tungsten disulphide (WS2), recoiling S atom, 2H, 3-fold W-coordinated PKA, 150 atoms, T = 0 K, r2SCAN+rVV10 lattice constants, PKA direction [-1 0.24 0.76 0.03] at 38° to a bond, impact parameter 0.9 Å on the S atom 3.0 Å ahead, one run, E_PKA = 20.6 eV; r2SCAN molecular dynamics; excess potential energy over the defect-free crystal at t = 4.07 fs: 1.59 eV; excess potential energy over the defect-free crystal at t = 5.13 fs: 2.58 eV; excess potential energy over the defect-free crystal at t = 8.5 fs: 6.78 eV; excess potential energy over the defect-free crystal at t = 12.44 fs: 9.86 eV; excess potential energy over the defect-free crystal at t = 18.28 fs: 8.58 eV; excess potential energy over the defect-free crystal at t = 27.07 fs: 7.90 eV
rutile titania [P42/mnm], Ni on the Ti site (Ni_Ti), charge -1, spin 1/2, about C2h symmetry, nucleus: O with 2 Ti at 1.87 Å and 1 Ni at 2.05 Å, 2.05 Å from the atom with the most spin, mean of 2 alike; HSE06 hybrid DFT; principal component of A(¹⁷O) with the smallest absolute value: -53.1 MHz; principal component of A(¹⁷O) with the second-largest magnitude: -53.5 MHz; ¹⁷O A-tensor eigenvalue of largest magnitude: -75.9 MHz; core correction A1c to the ¹⁷O Fermi-contact hyperfine coupling: 5.18 MHz
the reaction CH3CH(CH3)O* → CH3C(CH3)O* + H* on Co(0001); harmonic transition-state theory on optB88-vdW//rev-vdW-DF2 (remark: the same calculation in rev-vdW-DF2 missed its lab check on barriers); lg(k_fwd/s⁻¹) at 200 °C: 4.2; lg(k_fwd/s⁻¹) at 300 °C: 5.8; lg(k_fwd/s⁻¹) at 400 °C: 6.9; lg(k_rev/s⁻¹) at 300 °C, site-normalised, unit coverages: 8.3
an O vacancy near the interface of HfO2 on GaN(0001), 1.5 Å into the amorphous HfO2 from interface 2, the N face, (000-1), of GaN against HfO2, at a site bonded to 3 Hf; r2SCAN meta-GGA (remark: one site in one model; one charge is only metastable; the glass itself may hold the carrier; the same calculation in HSE06 missed its lab check); (-1/-2) charge transition level above the VBM of GaN: 3.28 eV
single H-for-W substitution 1.2 Å under the terminating Si plane of tetragonal WSi2(112), H off-centre in the vacancy, vacancy formation energy included; r2SCAN+rVV10 on rescaled rev-vdW-DF2 geometries (remark: the same calculation in rev-vdW-DF2 missed its lab check on pure metals; metastable, as the impurity lies lower away from the site); energy to substitute H for W, with H from ½ H2(g) and W returned to W(s): 2.88 eV; segregation energy relative to the equivalent site 5.1 Å below the surface (negative if this site is favored): -0.71 eV
TaCl5 adsorbed on fluorinated bixbyite Y2O3(111), with 3.1 bridging F per nm², coverage 0.52 per nm², intact; ωB97M-V//r2SCAN+rVV10 (remark: not checked against measurements); binding energy to the surface (negative if bound): -3.40 eV
amorphous In-Zn mixed oxide with a molar In-to-Zn ratio of 1:2, O atom (neighbours Zn at 1.96 Å (which has 4 O), Zn at 1.97 Å (4 O), Zn at 1.99 Å (4 O), Zn at 2.04 Å (4 O)), quenched configuration 2, free of defects, after an energy-lowering rearrangement, broadening width 1 eV, measured ZnO peak used as the energy calibration standard; r2SCAN with a full core hole (remark: not checked against measurements; a learned potential made the glass); peak absorption cross section at the oxygen K edge (1st peak out of 2): 1.13 Mb; absolute height of the 2nd of 2 peaks in the oxygen K-edge absorption spectrum: 0.59 Mb
α-aluminium oxide, C on the O site neighboring Y on the Al site (C_O–Y_Al), charge -1, spin 1/2, about C1 symmetry, nucleus: Al with 5 O at 1.85 to 2.04 Å and 1 C at 1.91 Å, 1.91 Å from the atom with the most spin; PBEsol on HSE06 geometries; ²⁷Al quadrupolar coupling constant: -13.8 MHz; ∫(ρ↑ − ρ↓) dV over the atom's Voronoi cell: 0.012 electrons
polar orthorhombic (Pca21) ZrO2 with Mg on 6.25% of the cation sites and Ta on 12.5% of the cation sites, stress-free, one quasi-random Zr26Ta4Mg2O64 cell, uniform polarization reversal with oxygen crossing the cation planes, through Pbcm; GGA-PBEsol (remark: the same calculation in r2SCAN+rVV10 missed its lab check; real films switch at far lower fields); ideal coercive field from the steepest point of the switching energy profile, forward: 14.9 MV/cm; homogeneous-switching coercive field from the path's steepest slope, backward: 16.3 MV/cm
bare β-Ga2O3(010), ordered monolayer of the phosphonic acid C10H6F17O3P (R-PO(OH)2 → RPO3H* + H*, R = 1H,1H,2H,2H-perfluorodecyl, H* on a surface anion), 2.91 molecules per nm², 2 per cell; rev-vdW-DF2 (remark: protons moved, so the layer isn't quite the equation's product; includes a rearrangement of the surface); number of tail bonds in the gauche conformation: 0 per cell; average number of molecule–surface bonds: 2.5 per molecule; average O(molecule)–Ga(surface) bond distance: 2.00 Å
amorphous In-Ga-Zn-O (In:Ga:Zn = 1:4:1), O atom (bonded to 2 Ga and 1 Zn at 1.82 to 2.00 Å) (the higher in coupling of 2 such), sample 4, generated by quenching, no defect introduced; LAK on r2SCAN geometries (remark: such values missed their lab check; a learned potential made the glass; the sign means little, as η is near 1); ¹⁷O NMR quadrupolar coupling parameter C_Q: -4.81 MHz
reaction Rh(hfac)(CO)2(g) + 1/2 N2H4(g) → Rh(s) + 2 CF3CHO(g) + HCN(g) + 2 CO(g), hfac: hexafluoroacetylacetonate; optB88-vdW//rev-vdW-DF2 (remark: this method missed its lab check, putting depositions too far uphill); reaction energy (electronic): 3.19 eV; thermodynamic driving force as ΔG of reaction at 200 °C, each gas at 1 bar: 0.05 eV; thermodynamic driving force as ΔG of reaction at 300 °C, each gas at 1 bar: -0.54 eV; thermodynamic driving force as ΔG of reaction at 400 °C, each gas at 1 bar: -1.11 eV